DFT results

With RPBE//rev-vdW-DF2, we obtain for H2 adsorbed on Al-terminated RuAl(100) with 7.4 × 10¹⁴ atoms/cm² of predeposited Al (1.07 nm² cell) (remark: the same calculation in rev-vdW-DF2 missed its lab check on clean surfaces; a stray imaginary mode, so a lower structure may lie near) an adsorption energy, with more negative values meaning stronger binding of 0.02 eV and a change in adsorption energy relative to the clean surface (positive = weaker binding) of 0.01 eV.
With RPBE//rev-vdW-DF2, we obtain for the 1,3-cyclohexadiene/Mo(110) adsorption system (chd: 1,3-cyclohexadiene) (remark: the same calculation in rev-vdW-DF2 missed its lab check) an adsorption energy, with more negative values meaning stronger binding of -1.00 eV and a formation energy w.r.t. CH4(g) + H2(g) of 6.26 eV.
Calculations on trimethyl(pyrrolidino)silane adsorbed on TiN(111), with a full layer of O in the places of the next N, and H on one O in three (coverage 1.08 per nm², intact) with rev-vdW-DF2 (remark: not checked against measurements; an idealized termination; at best metastable, as a reacted form is lower in r2SCAN+rVV10) yield an Ead (negative values indicate attraction to the surface) of -0.64 eV.
Calculations on RhCp(CO)2 adsorbed on Rh(111) precovered with 1.9 (Cp) per nm² (1.57 nm² cell) with r²SCAN+rVV10//rev-vdW-DF2 (remark: the same calculation in rev-vdW-DF2 missed its lab check on clean surfaces; the slab's lower magnetic state isn't used) yield an adsorption energy, with more negative values meaning stronger binding of -3.66 eV.
Calculations on Ti(NMe2)4 adsorbed on bare monoclinic ZrO2(-111) (coverage 0.75 per nm², intact) with ωB97M-V//r²SCAN+rVV10 (remark: not checked against measurements) yield an Ead (negative values indicate attraction to the surface) of -3.30 eV.
With ωB97M-V//r²SCAN+rVV10, we obtain for adsorbed SiHCl3 on β-Si3N4(0001) with surface densities of 6.0 nm⁻² OH and 6.0 nm⁻² NH (coverage 0.67 per nm², intact) (remark: not checked against measurements; the surface is metastable, as it has a lower form) an Ead (negative values indicate attraction to the surface) of -0.53 eV.
With optB88-vdW//rev-vdW-DF2, we obtain for adsorbed SiH3F on Si-terminated CoSi2(111) (remark: the same calculation in rev-vdW-DF2 missed its lab check) an adsorption energy, with more negative values meaning stronger binding of -0.30 eV and a formation energy w.r.t. HF(g) + SiH4(g) + H2(g) of -1.47 eV.
With RPBE-D3//r²SCAN+rVV10, we obtain for SiH4 adsorbed on fluorinated wurtzite ZnO(10-10), with 11.9 F per nm² (coverage 0.75 per nm², intact) (remark: not checked against measurements; the surface is metastable, as it has a lower form) an Ead (negative values indicate attraction to the surface) of -0.26 eV.
Calculations on HI adsorbed on N-terminated ε-TaN(10-11) with r²SCAN+rVV10//rev-vdW-DF2 (remark: the same calculation in rev-vdW-DF2 missed its lab check; some starts fell apart, so it may be short-lived) yield an adsorption energy, with more negative values meaning stronger binding of -1.23 eV.
Calculations on CH3C(CH3)NC(CH3)O adsorbed on the Cu (111) facet with optB88-vdW//rev-vdW-DF2 (remark: the same calculation in rev-vdW-DF2 missed its lab check) yield an adsorption energy, with more negative values meaning stronger binding of -0.88 eV and a formation energy referenced to gas-phase CH4, NH3, H2O and H2 of 4.64 eV.
Calculations on H2S adsorbed on GaAs(100)-(2×2), ending in As-S pairs (coverage 0.78 per nm², intact) with ωB97M-V//r²SCAN+rVV10 (remark: not checked against measurements) yield an Ead (negative values indicate attraction to the surface) of -0.42 eV.
Calculations on SiCl4 on a free-standing WS2 monolayer (coverage 0.72 per nm², intact) with HSE06-D3//r²SCAN+rVV10 (remark: not checked against measurements) yield an Ead (negative values indicate attraction to the surface) of -0.65 eV.
Calculations on SiCl4 adsorbed on bare rutile SnO2(110) (coverage 0.78 per nm², intact) with rev-vdW-DF2//r²SCAN+rVV10 (remark: not checked against measurements; depends on the slab's thickness; at best metastable, as a reacted form is lower in r2SCAN+rVV10) yield an Ead (negative values indicate attraction to the surface) of -0.70 eV.
With ωB97M-V//r²SCAN+rVV10, we obtain for N2O adsorbed on bare MgO(100) (coverage 0.71 per nm², intact) an Ead (negative values indicate attraction to the surface) of -0.34 eV.
Calculations on SiH(NMe2)3 adsorbed on α-cristobalite SiO2(101) with 2.4 OSiMe3 and 2.4 OH per nm² (coverage 0.61 per nm², intact) with r²SCAN+rVV10 (remark: not checked against measurements; distant slab atoms move, so it may depend on the cell's size; one of several forms of this termination) yield an Ead (negative values indicate attraction to the surface) of -0.75 eV.
Calculations on CF4 on fluorinated m-HfO2(001) (7.6 bridging F/nm²) (coverage 0.95 per nm², intact) with ωB97M-V//r²SCAN+rVV10 (remark: not checked against measurements; one of several forms of this termination; the surface is metastable, as it has a lower form) yield an Ead (negative values indicate attraction to the surface) of -0.39 eV.
Calculations on cymene adsorbed on Ru(10-15) (cymene: p-cymene) with rev-vdW-DF2 (remark: this method missed its lab check) yield an adsorption energy, with more negative values meaning stronger binding of -2.90 eV and a formation energy w.r.t. CH4(g) + H2(g) of 5.72 eV.
With RPBE//rev-vdW-DF2, we obtain for HMe-amd adsorbed on Co(0001) (HMe-amd: N,N'-dimethylacetamidine) (remark: the same calculation in rev-vdW-DF2 missed its lab check) an adsorption energy, with more negative values meaning stronger binding of 0.25 eV and a formation energy w.r.t. CH4(g) + NH3(g) + H2(g) of 5.57 eV.
With RPBE, we obtain for atomic F adsorbed on bare NiAl(110) (coverage 1.08 per nm²) (remark: the same calculation in r2SCAN+rVV10 missed its lab check) an Ead (negative values indicate attraction to the surface) of -4.48 eV and an Ead referenced to 0.5 F2 of -3.49 eV.
Calculations on the SiH3(NiPr2)/Si0.5Ge0.5(100) adsorption system, clean p(2×2) substrate with buckled dimers (coverage 0.82 per nm², intact) with RPBE-D3//r²SCAN+rVV10 (remark: the same calculation in r2SCAN+rVV10 missed its lab check; one random arrangement of the alloy) yield an Ead (negative values indicate attraction to the surface) of -0.83 eV.
With r²SCAN+rVV10, we obtain for pyridine adsorbed on bare Cu2O(111) (coverage 0.81 per nm², intact) an Ead (negative values indicate attraction to the surface) of -1.82 eV.
With r²SCAN+rVV10, we obtain for H2O on amorphous InGaZnO4 with 6.9 OH/nm² (coverage 0.86 per nm², intact) (remark: not checked against measurements; one small patch, and a learned potential made the glass; the surface is metastable, as it has a lower form) an Ead (negative values indicate attraction to the surface) of -1.09 eV.
Calculations on CH3CH2CH3/RuSi(110) (CsCl-type, Ru/Si-terminated) with rev-vdW-DF2 (remark: this method missed its lab check) yield an adsorption energy, with more negative values meaning stronger binding of -0.37 eV and a formation energy w.r.t. CH4(g) + H2(g) of 0.96 eV.
Calculations on HF/hydroxylated anatase TiO2(001), terminal OH density 4.7 nm⁻² (coverage 0.78 per nm², intact) with ωB97M-V//r²SCAN+rVV10 (remark: not checked against measurements; the real surface's reconstruction is left out; at best metastable, as a reacted form is lower in r2SCAN+rVV10) yield an Ead (negative values indicate attraction to the surface) of -0.60 eV.
With optB88-vdW//rev-vdW-DF2, we obtain for AlCpI2 adsorbed on Al-terminated Al3Ti(110) (remark: the same calculation in rev-vdW-DF2 missed its lab check; some starts fell apart, so it may be short-lived) an adsorption energy, with more negative values meaning stronger binding of -2.41 eV and a formation energy ΔEf with respect to solid aluminum and gaseous CH4, HI and H2 of 1.27 eV.
With optB88-vdW//rev-vdW-DF2, we obtain for cyclo[C(CHCH3)CHCHCHCH] adsorbed on Ir(211) (remark: the same calculation in rev-vdW-DF2 missed its lab check) an adsorption energy, with more negative values meaning stronger binding of -3.80 eV and a formation energy w.r.t. CH4(g) + H2(g) of 4.42 eV.
Calculations on AlCl3 adsorbed on Si(111), with one F on each top Si atom (coverage 0.87 per nm², intact) with RPA+rSE@PBEsol//r²SCAN+rVV10 (remark: not checked against measurements; an idealized termination; counts from the monomer, though the vapour can be largely dimers) yield an Ead (negative values indicate attraction to the surface) of -0.54 eV.
With HSE06-D3//r²SCAN+rVV10, we obtain for CF3CH2OH bound to hydroxylated α-Al2O3(0001), areal density of bridging OH 15.3/nm² (coverage 0.73 per nm², intact) (remark: not checked against measurements) an Ead (negative values indicate attraction to the surface) of -0.85 eV.
Calculations on the AlH2F adsorbate on the Al/Co-terminated CoAl(110) facet with RPBE//rev-vdW-DF2 (remark: the same calculation in rev-vdW-DF2 missed its lab check) yield an adsorption energy, with more negative values meaning stronger binding of -2.94 eV and a formation energy w.r.t. Al(s) + HF(g) + H2(g) of -3.35 eV.
With ωB97M-V//r²SCAN+rVV10, we obtain for NO adsorbed on a free monolayer of MoS2 (coverage 0.72 per nm², intact) (remark: not checked against measurements) an Ead (negative values indicate attraction to the surface) of -0.12 eV.
Calculations on Al(CH3)Br2 adsorbed on Al-terminated γ-TiAl(110) with optB88-vdW//rev-vdW-DF2 (remark: the same calculation in rev-vdW-DF2 missed its lab check; some starts fell apart, so it may be short-lived) yield an adsorption energy, with more negative values meaning stronger binding of -1.80 eV and a formation energy ΔEf with respect to solid aluminum and gaseous HBr, CH4 and H2 of -3.55 eV.
With HSE06-D3//r²SCAN+rVV10, we obtain for Ta(NMe2)5 adsorbed on hydroxylated bixbyite Y2O3(111), with 3.1 bridging OH per nm² (coverage 0.52 per nm², intact) (remark: not checked against measurements) an Ead (negative values indicate attraction to the surface) of -1.49 eV.